According to optB86b-vdW, AuCu4In2Sn in Pmm2 (remark: doubtful: it includes the strain energy of another functional's geometry) has an energy of mixing from AuCu4Sn3 and AuCu4In3 in the Pmm2 structure of -6.669 meV/atom.